{"formula": "Ta7Nb7V7C12P2", "sg": "P1", "case": "two dopants in close proximity", "xc": "r2SCAN", "average DOS within approximately ±0.4 eV of the Fermi level [states/eV per atom]": 0.443}
{"formula": "Hf6CoP2", "sg": "P31m", "xc": "LDA", "average DOS within approximately ±0.4 eV of the Fermi level [states/eV per atom]": 0.728}
{"formula": "ordered NbAs0.25P0.75", "sg": "Cm", "xc": "HSE03", "average DOS within approximately ±0.4 eV of the Fermi level [states/eV per atom]": 0.178}
{"formula": "SrTa3O6", "sg": "R3m", "xc": "r2SCAN+SOC", "average DOS within approximately ±0.4 eV of the Fermi level [states/eV per atom]": 0.390}
{"formula": "CaRhAl5", "sg": "P4/mmm", "case": "Na_Ca, 1 out of 4", "xc": "r2SCAN+SOC", "remark": "doubtful", "average DOS within approximately ±0.4 eV of the Fermi level [states/eV per atom]": 0.345}
{"formula": "Cu2HgSnSe2Te2", "sg": "C2", "xc": "HSE06", "average DOS within approximately ±0.4 eV of the Fermi level [states/eV per atom]": 0.039}
{"formula": "Hf3PtS4Te4", "sg": "P2/m", "xc": "OFR2", "average DOS within approximately ±0.4 eV of the Fermi level [states/eV per atom]": 0.268}
{"formula": "Nb4CuSi", "sg": "P4/mcc", "case": "Pt_Cu, 1 out of 4", "xc": "rMS-RPBEl", "average DOS within approximately ±0.4 eV of the Fermi level [states/eV per atom]": 0.851}
{"formula": "Sn3Si4C3", "sg": "P1", "xc": "HSE06", "average DOS within approximately ±0.4 eV of the Fermi level [states/eV per atom]": 0.152}
{"formula": "Sr2MgGa7", "sg": "P-4m2", "case": "V_Ga^× (site 2 of 5), 30 atoms/cell", "xc": "r2SCAN", "average DOS within approximately ±0.4 eV of the Fermi level [states/eV per atom]": 0.273}
{"formula": "Hf6Ir5Rh", "sg": "P-1", "xc": "r2SCAN+rVV10", "average DOS within approximately ±0.4 eV of the Fermi level [states/eV per atom]": 0.441}
{"formula": "TaRu6Al5", "sg": "C2/m", "case": "Au_Ru (next to 7 Al, 6 Ru and 1 Ta), 1 out of 18", "xc": "optB86b-vdW", "average DOS within approximately ±0.4 eV of the Fermi level [states/eV per atom]": 0.556}
{"formula": "SrMg2Zn9", "sg": "C2/m", "xc": "r2SCAN", "average DOS within approximately ±0.4 eV of the Fermi level [states/eV per atom]": 0.278}
{"formula": "MnNiZn3Cd3", "sg": "Amm2", "xc": "OFR2", "average DOS within approximately ±0.4 eV of the Fermi level [states/eV per atom]": 0.389, "spin polarization near the Fermi level [%]": -13.95, "largest single-site spin moment (m_max) [Bohr magnetons]": 3.467}
{"formula": "LaIr2Ga2", "sg": "I4/mmm", "case": "Sn_Ga, 1 out of 10", "xc": "SG4", "average DOS within approximately ±0.4 eV of the Fermi level [states/eV per atom]": 0.463}
{"formula": "NbW3Se7Te", "sg": "P3m1", "case": "Ta_W (site 1 of 3), 1 out of 9", "xc": "r2SCAN+D3(BJ)-ATM", "average DOS within approximately ±0.4 eV of the Fermi level [states/eV per atom]": 0.339}
{"formula": "Ta2Nb4C3", "sg": "Cm", "case": "W_Nb (site 4 of 4), 1 out of 12", "xc": "optB88-vdW", "average DOS within approximately ±0.4 eV of the Fermi level [states/eV per atom]": 0.414}
{"formula": "ScGe", "sg": "C2/c", "case": "Sn substituting for Ge, 1 in 14", "xc": "r2SCAN", "average DOS within approximately ±0.4 eV of the Fermi level [states/eV per atom]": 0.480}
{"formula": "Zr3AlS", "sg": "Cmcm", "case": "Al_Zr^× (15-fold site), 30 atoms/cell", "xc": "HSE06", "average DOS within approximately ±0.4 eV of the Fermi level [states/eV per atom]": 0.472}
{"formula": "RuWO5", "sg": "Pmma", "case": "P_O (next to 2 Ru), 1 out of 20", "xc": "HSE06", "average DOS within approximately ±0.4 eV of the Fermi level [states/eV per atom]": 0.141}
{"formula": "Ti3Ta3C4Si2", "sg": "P-3m1", "case": "V_C^× (site 2 of 2), 48 atoms/cell", "xc": "r2SCAN", "average DOS within approximately ±0.4 eV of the Fermi level [states/eV per atom]": 0.359}
{"formula": "Mg14InSn", "sg": "P4/mmm", "xc": "HSE06", "average DOS within approximately ±0.4 eV of the Fermi level [states/eV per atom]": 0.352}
{"formula": "BaAu2AlSn", "sg": "P4/nmm", "case": "Sn_Au^× (4-fold site), 30 atoms/cell", "xc": "vdW-DF2", "average DOS within approximately ±0.4 eV of the Fermi level [states/eV per atom]": 0.463}
{"formula": "Nb3Ni", "sg": "Pm-3n", "case": "neutral Nb-on-Ni antisite, 32-atom cell", "xc": "HSE06", "average DOS within approximately ±0.4 eV of the Fermi level [states/eV per atom]": 0.758}
{"formula": "Zr6Ga2P", "sg": "P-62m", "xc": "HISS", "average DOS within approximately ±0.4 eV of the Fermi level [states/eV per atom]": 0.582}
{"formula": "MgHfNiZn", "sg": "F-43m", "xc": "optB86b-vdW", "average DOS within approximately ±0.4 eV of the Fermi level [states/eV per atom]": 0.534}
{"formula": "Ba2MgGa4Al3", "sg": "C222", "case": "In_Ga (site 3 of 3), 1 out of 12", "xc": "r2SCAN+rVV10+SOC", "average DOS within approximately ±0.4 eV of the Fermi level [states/eV per atom]": 0.293}
{"formula": "CaLa3Se4", "sg": "Cmmm", "case": "S_Se (next to 2 Ca and 4 La), 1 out of 16", "xc": "HSE06", "average DOS within approximately ±0.4 eV of the Fermi level [states/eV per atom]": 0.400}
{"formula": "Ru5Rh", "sg": "P-6m2", "xc": "N12", "average DOS within approximately ±0.4 eV of the Fermi level [states/eV per atom]": 0.942}
{"formula": "Nb2VAu", "sg": "P4/mmm", "case": "Ta_Nb, 25% Ta doping", "xc": "WC", "average DOS within approximately ±0.4 eV of the Fermi level [states/eV per atom]": 0.948}
{"formula": "Ca3Mg4Ge4", "sg": "C2/m", "xc": "HSEsol", "average DOS within approximately ±0.4 eV of the Fermi level [states/eV per atom]": 0.100}
{"formula": "PuH3", "sg": "P63/mmc", "xc": "HSE06", "remark": "not the ground state", "average DOS within approximately ±0.4 eV of the Fermi level [states/eV per atom]": 0.009, "largest single-site spin moment (m_max) [Bohr magnetons]": 4.168}